Relaxed structures from a DFT study of the gas-phase abstraction Al(N(CH3)2)3 + CH3 → Al(CH3NCH2)(N(CH3)2)2 + CH4

They can include metastable forms and fragments. Learned potentials proposed many of the starting structures.

The reactants' complex (1 Al, 7 C, 21 H and 3 N atoms, doublet), relaxed in ωB97X-D3(BJ):
32
pbc="F F F"
Al -0.119 0.158 0.749
C -0.928 -2.551 1.183
H -1.281 -3.35 0.496
H 0.167 -2.657 1.268
H -1.357 -2.779 2.182
N -1.278 -1.233 0.707
C -2.706 -1.047 0.594
H -3.164 -1.758 -0.126
H -2.94 -0.029 0.239
H -3.238 -1.187 1.56
C 2.672 0.446 -0.056
H 2.809 1.038 -0.984
H 2.63 1.139 0.795
H 3.573 -0.188 0.056
N 1.482 -0.366 -0.109
C 1.487 -1.312 -1.198
H 0.547 -1.879 -1.21
H 2.33 -2.021 -1.092
H 1.611 -0.81 -2.18
C 0.186 2.551 -0.896
H -0.527 3.286 -1.318
H 0.529 2.924 0.078
H 1.055 2.515 -1.585
N -0.439 1.26 -0.754
C -0.923 0.722 -2.002
H -1.698 1.384 -2.434
H -0.114 0.637 -2.756
H -1.359 -0.273 -1.84
C 0.21 1.193 2.387
H 0.587 0.534 3.19
H 0.929 2.024 2.294
H -0.733 1.629 2.762
